{"compound": "amorphous phase of In-Ga-Zn-O with 2:1:2 cation stoichiometry", "system": "In atom (bonded to 5 O; 2.57 Å from the defect) at interstitial H (charge -1; as a hydroxyl; nearest metals In at 2.6 Å, Zn at 2.6 Å, Zn at 2.6 Å, In at 2.7 Å and In at 2.8 Å)", "method": "r2SCAN", "remark": "such values missed their lab check, which had only other elements; a learned potential made the glass; it may ionize in a larger cell; metals trap two of the electrons, and in HSE06 such forms are almost never as stable as charge +1", "quadrupole coupling C_Q of ¹¹⁵In [MHz]": 48, "field-gradient asymmetry η": 0.13}
{"compound": "TaN", "space_group": "P-62m", "system": "Br trapped at a vacancy of N", "method": "r²SCAN+rVV10 on rescaled r²SCAN geometries", "remark": "not checked against measurements; the small cell strains the interstitial, raising its energy", "log10 of the vacancies per host atom needed to trap half of the Br (100 °C)": -48.8, "log10 of the vacancies per host atom needed to trap half of the Br (400 °C)": -27.0, "log10 of the vacancies per host atom needed to trap half of the Br (800 °C)": -17.0}
{"compound": "heterostructure of SiO2 on 4H-SiC with (1-100) substrate orientation", "system": "C atom (bonded to 1 C at 1.55 Å and 3 Si at 1.93 to 1.96 Å; bonded to the added C; 1.1 Å into the 4H-SiC from the interface) at interstitial C (charge 0; 0.9 Å into the 4H-SiC from the interface) in a stack", "method": "HSE06 ΔSCF", "remark": "atoms' shifts narrowly missed their lab check; one small model of the interface; includes a wider rearrangement of the stack; atoms move off their sites", "core-level C 1s binding-energy shift (relative to the mean line inside the 4H-SiC without the defect) [eV]": 1.01}
{"compound": "splitting of adsorbed Ir(acac)(CO) into Ir(acac)* and CO* on the (100) surface of iridium", "system": "acac: acetylacetonate", "method": "harmonic transition-state theory on r²SCAN+rVV10//rev-vdW-DF2", "remark": "the same calculation in rev-vdW-DF2 missed its lab check on barriers", "log10 of the forward rate constant in s⁻¹ (200 °C)": 9.4, "log10 of the forward rate constant in s⁻¹ (300 °C)": 10.0, "log10 of the forward rate constant in s⁻¹ (400 °C)": 10.4, "log10 of the backward rate constant in s⁻¹ (300 °C, per site at unit coverages)": 7.8}
{"compound": "cubic RuAl", "space_group": "Pm-3m, cubic", "system": "Mo_Ru at the (110) APB, with a shift of 1/2[1-11], after sliding sideways from the ideal structure", "method": "r2SCAN", "remark": "not checked against measurements; the reference site may not be converged", "segregation energy (on the site nearest the fault plane, negative if bound) [eV]": -0.303}
{"compound": "diamond-cubic Ge", "space_group": "Fd-3m", "system": "C on Ge's site next to a vacancy of Ge, at the measured lattice, charge -3, spin 1/2, about Cs symmetry, nucleus: C with 3 Ge at 1.99 to 2.00 Å, part of the defect and with the most spin", "method": "DD-PBE0 on HSE06 geometries", "isotropic ¹³C hyperfine coupling a [MHz]": 57.7, "axial ¹³C hyperfine coupling b (A∥ = a + 2b) [MHz]": 39.0, "net spin on the atom (in its Voronoi cell) [electrons]": 0.442}
{"compound": "gas-phase abstraction Pt(CH3)2(cod) + Br → Pt(cyclo[CH2CH2CHCHCH2CHCHCH])(CH3)2 + HBr", "system": "cod: 1,5-cyclooctadiene", "method": "PBE0-D3(BJ)//ωB97X-D3(BJ)", "remark": "the same calculation in ωB97M-V missed its lab check on activation energies; the saddle lies below the separated products", "activation enthalpy at 298 K (from separated reactants, doublet path) [kJ/mol]": -25.1}
{"compound": "SiHCl3* → SiCl3* + H* on CoSi(100) (Co/Si-terminated) with 2.6 nm⁻² of preadsorbed acetylacetonate", "system": "1.56 nm² cell, acac: acetylacetonate", "method": "r²SCAN+rVV10//rev-vdW-DF2", "remark": "the same calculation in rev-vdW-DF2 missed its lab check on clean surfaces' barriers; a lower path may have been missed; DFT didn't follow the whole path; the slab's lower magnetic state isn't used", "activation barrier from the adsorbed reactant [eV]": 1.04, "energy of the transition state relative to the gas-phase reactant [eV]": 0.48}
{"compound": "reaction MoH2Cp2* → MoH2(cyclo[CCHCHCHCH])(Cp)* + H* on Mo/Si-terminated tetragonal MoSi2(110)", "method": "harmonic transition-state theory on r²SCAN+rVV10//rev-vdW-DF2", "remark": "the same calculation in rev-vdW-DF2 missed its lab check on barriers; an adsorbate's ring lies on the surface, and has nearly left its metal", "log10 of the backward rate constant in s⁻¹ (300 °C, per site at unit coverages)": 2.2}
{"compound": "tetragonal SrTiO3", "space_group": "I4/mcm, tetragonal", "system": "Pd dopant on a Ti site, charge -2, spin 1, about Ci symmetry, nucleus: Ti with 6 O at 1.80 to 2.02 Å, 3.89 Å from the atom with the most spin, mean of 2 alike", "method": "HSE06", "remark": "hardly checked against measurements for such a metal; much of the isotropic part may be the PAW potential's error; some of the distortion may be the host's own; the orbital term is left out, and may be large", "isotropic ⁴⁷Ti hyperfine coupling a [MHz]": -3.31}
{"compound": "Ru(acac)2(CO)2 adsorbed on Ru(10-15) precovered with 5.9 Al per nm²", "system": "1.69 nm² cell, acac: acetylacetonate", "method": "RPBE//rev-vdW-DF2", "remark": "the same calculation in rev-vdW-DF2 missed its lab check on clean surfaces", "adsorption energy (negative if bound) [eV]": -1.43}
{"compound": "H-covered 4H-SiC(11-20) (bare starting surface, 1.9 H nm⁻²)", "system": "reaction 1/2 H2(g) → H(surface), 1.07 nm² cell", "method": "HSE06//r²SCAN+rVV10", "remark": "r2SCAN+rVV10 missed its lab check on metals", "mean reaction energy (from zero up to this coverage) [eV]": -1.27}
{"compound": "the reaction SiH2Cl2* → SiHCl2* + H* on Ru/Si-terminated CsCl-type RuSi(110) precovered with 6.2 CO per nm²", "system": "0.97 nm² cell", "method": "RPBE//rev-vdW-DF2", "remark": "the reactant is unbound in this method, so this means little", "activation barrier from the adsorbed reactant [eV]": 0.68}
{"compound": "N dangling bond (backed by three Ga) with added OH near the interface of Si3N4 on the polar faces of GaN", "system": "1.0 Å into the GaN from interface 2, the N face, (000-1), of GaN against Si3N4", "method": "HSE06", "remark": "one site in one model; the site was built around H, so may be tight; a lower structure may be missing; its depth differs with its charge; not checked against measurements", "binding energy (positive if bound) relative to a free OH radical (Fermi level at the VBM of GaN) [eV]": 2.42}
{"compound": "interstitial H in amorphous In-W-Zn oxide (In:W:Zn = 3:1:2)", "system": "charge -1, as a hydroxyl whose O is bonded to Zn at 1.96 Å, In at 2.20 Å, In at 2.52 Å, with the next O 1.58 Å from H", "method": "r2SCAN", "remark": "a learned potential made the glass; this method's wavenumbers just missed their lab check", "harmonic O-H stretch wavenumber [cm-1]": 2710, "O-H bond length [Å]": 1.015, "Bader charge of H [e]": 0.61}
{"compound": "amorphous indium-zinc oxide (2:1 In:Zn)", "system": "Zn atom (bonded to 4 O; 3.98 Å from the defect) at an O vacancy with one H 3.3 Å away (charge -1; as H on metal; the missing O was bonded to 3 In and 1 Zn; the metals nearest to the vacant site are In at 1.8 Å, In at 1.9 Å, In at 2.0 Å, In at 3.4 Å and In at 3.5 Å)", "method": "LAK on r²SCAN geometries", "remark": "such values missed their lab check; a learned potential made the glass; metals trap two of the electrons, and in HSE06 such forms are almost never as stable as charge +1", "quadrupole coupling C_Q of ⁶⁷Zn [MHz]": 22.0}
{"compound": "C2H6* → C2H5* + H* on the Sc/Si-terminated ScSi(010) surface (lattice constants c < a < b)", "method": "optB88-vdW//rev-vdW-DF2", "remark": "the same calculation in rev-vdW-DF2 missed its lab check", "activation barrier from the adsorbed reactant [eV]": 1.15, "energy of the transition state relative to the gas-phase reactant [eV]": 0.74}
{"compound": "interstitial hydrogen in amorphous indium gallium oxide (In:Ga = 1:5)", "system": "180-atom sample no. 3", "method": "HSE06 (relaxed in HSE06) + transition-state theory with r²SCAN prefactors", "remark": "a learned potential made the glass; the activation energy is too high, to judge by measurements", "log10 of the defect's diffusivity in cm²/s (charge +1, at 100 °C)": -21.9, "log10 of the defect's diffusivity in cm²/s (charge +1, at 200 °C)": -17.5}
{"compound": "InGaZnO4 (amorphous, surface OH: 6.9 nm⁻²)", "system": "band of the bend of OH bonded to two Zn (one mode per cell) at the reacting site after the step O-H* + O-MoO2Cl* → (O)2MoO2* + HCl (earlier: MoO2Cl2 binds at O-H and loses Cl as HCl), 1.2 nm² cell", "method": "r²SCAN+rVV10", "remark": "not checked against measurements; one small patch, and a learned potential made the glass; the product may have lower forms", "infrared intensity (per cell, field normal to the surface) [km/mol]": 5.2}
{"compound": "Ho-doped m-HfO2 (P21/c), 6.25 cat% Ho, with 1.56% compensating O vacancies", "system": "stress-free, one quasi-random Hf30Ho2O63 cell", "method": "PBEsol", "mean static permittivity (at fixed strain)": 17.9, "lowest principal static permittivity (at fixed strain)": 15.1, "middle principal static permittivity (at fixed strain)": 18.4, "highest principal static permittivity (at fixed strain)": 20.2}
{"compound": "Cl_i point defect near the SiO2-on-Si3N4 interface", "system": "2.5 Å into the amorphous SiO2 from interface 2, bonded to 1 N at charge +1, bonded to 1 Si at charge -1", "method": "HSE06", "remark": "one site in one model; its depth differs with its charge; this method missed its lab check", "transition level above valence band of amorphous Si3N4 (+1/0) [eV]": 0.36, "transition level below conduction band of amorphous Si3N4 (+1/0) [eV]": 4.08, "transition level above valence band of amorphous SiO2 (+1/0) [eV]": 2.71, "transition level below conduction band of amorphous SiO2 (+1/0) [eV]": 4.77}
{"compound": "monoclinic HfO2", "system": "C–S complex (C_O–S_O), charge -1, spin 1/2, on the O site with 4 Hf at a mean 2.20 Å and the O site with 3 Hf at a mean 2.08 Å, about C1 symmetry, nucleus: Hf with 6 O at 2.10 to 2.23 Å, 1 C at 2.20 Å and 1 S at 3.02 Å, 2.2 Å from the atom with the most spin", "method": "r²SCAN on HSE06 geometries", "remark": "this charge is never the stable one; the isotropic part lacks core polarization", "isotropic ¹⁷⁷Hf hyperfine coupling a [MHz]": -9.14, "axial ¹⁷⁷Hf hyperfine coupling b (A∥ = a + 2b) [MHz]": 0.94}
{"compound": "gaseous Co(C2Me2)(CO)2(NO)⁻", "system": "doublet, anion of: (2-butyne)dicarbonyl(nitrosyl)cobalt", "method": "ωB97X-D3(BJ)", "Hirshfeld spin population on each carbonyl ligand": 0.06, "Hirshfeld spin population on the nitrosyl ligand": 1.66}
{"compound": "reaction Ti(N(CH3)2)2Cl2* → Ti(N(CH3)2)2Cl* + Cl* on Al-terminated γ-TiAl(110) precovered with 3.7 CH3CH(CH2)CH3 per nm²", "system": "1.37 nm² cell", "method": "r²SCAN+rVV10//rev-vdW-DF2", "remark": "the same calculation in rev-vdW-DF2 missed its lab check on clean surfaces' barriers; the surface itself rearranges; the energy of spin polarization is rev-vdW-DF2's; the layer rearranges into a higher form than its reference, and a lower one may exist; may include a further rebuilding of the surface; getting through the layer probably has a higher barrier; the slab's lower magnetic state isn't used", "activation barrier from the adsorbed reactant [eV]": 1.74, "energy of the transition state relative to the gas-phase reactant [eV]": 1.18}